Simulation summary

optB88-vdW run on Ca1 Mg1 Se2 (P4/mmm) finished: hole mass (harmonic mean over directions) = 0.331 m_e